First-principles data

At the LDA level, Ta2O5 (space group I4/mmm, No. 139) (remark: doubtful: it includes the strain energy of another functional's geometry) shows an energy relative to the Pmmn structure of 185.5 meV/atom. At the PBE level, ZrCoBi (space group F-43m) (+4.5% biaxial strain in the (110) plane, other dimensions held) (remark: doubtful) shows an electron effective mass of 1.85 electron masses. At the r²SCAN level, Nb2CTi (space group R-3m, No. 166) shows a density of states within about 0.2 eV of the Fermi level of 0.881 states/eV per atom and a mean Fermi velocity of 3.365 10⁵ m/s. According to r²SCAN, alpha-Cs3Sb2Cl9 (space group P321, No. 150) has an electron effective mass of 0.92 electron masses. According to AM05, In2AlN3 (space group P3m1, No. 156) (biaxially strained by -2% in the (0001) plane) (remark: doubtful: the gap is so narrow that the bands may be inverted) has a hole mass (harmonic mean over directions) of 0.188 m_e. According to r²SCAN, HfNbCN (space group R3m, No. 160) (uniaxial strain ∥ [1-100]: -1.5%) has a lattice constant a of 3.149 Å, a lattice constant c of 15.77 Å, a density of 10.84 g/cm³, a mean distance to the nearest neighbour of 2.225 Å, a shortest distance from N to its first shell of neighbours of 2.253 Å and a longest distance from N to its first shell of neighbours of 2.290 Å. According to PBE+U, NaMn3Fe4O12 (space group Im-3, No. 204) has a magnetic moment of 1.5 μB per atom. At the PBEsol level, Ba3HfSn2O9 (space group P4/mmm) shows a volume of 14 Å³ per atom.